{"formula": "amorphous gallium zinc oxide with an atomic Ga:Zn ratio of 1:5", "case": "Zn atom (bonded to 4 O; 3.73 Å from the defect) at an O vacancy holding one H (charge +1; as H on metal; the missing O was bonded to 2 Ga and 1 Zn; nearest metals Ga at 1.7 Å, Zn at 1.8 Å, Ga at 3.0 Å, Zn at 3.5 Å and Zn at 3.5 Å)", "xc": "HSE06 on r²SCAN geometries", "remark": "such values missed their lab check; a learned potential made the glass; includes a lasting rearrangement of the glass", "C_Q(⁶⁷Zn) [MHz]": -18.3}
{"formula": "amorphous indium zinc oxide with an atomic In:Zn ratio of 1:3", "case": "Zn atom (bonded to 4 O at 1.93 to 2.02 Å) (the higher in coupling of 2 such), defect-free, quenched sample 1", "xc": "LAK on r²SCAN geometries", "remark": "such values missed their lab check; a learned potential made the glass", "C_Q(⁶⁷Zn) [MHz]": 17.4}
{"formula": "amorphous indium gallium zinc oxide with an atomic ratio of In:Ga:Zn = 2:1:2", "case": "Zn atom (bonded to 3 O; to 4 O without the defect; 2.55 Å from the defect) at an O vacancy holding one H (charge +1; as H on metal; the missing O was bonded to 2 In and 2 Zn; nearest metals In at 2.1 Å, In at 2.3 Å, Zn at 2.5 Å, Zn at 3.1 Å and In at 3.7 Å)", "xc": "LAK on r²SCAN geometries", "remark": "such values missed their lab check; a learned potential made the glass; the sign means little, as η is near 1", "C_Q(⁶⁷Zn) [MHz]": 44.2}
{"formula": "amorphous In-Ga-Zn oxide (In:Ga:Zn = 4:1:1)", "case": "Zn atom (bonded to 4 O; 2.60 Å from the defect) at interstitial H (charge +1; as a hydroxyl; nearest metals In at 2.6 Å, Zn at 2.6 Å, In at 2.7 Å, In at 2.8 Å and Ga at 3.2 Å)", "xc": "HSE06 on r²SCAN geometries", "remark": "such values missed their lab check; a learned potential made the glass", "C_Q(⁶⁷Zn) [MHz]": 25.8}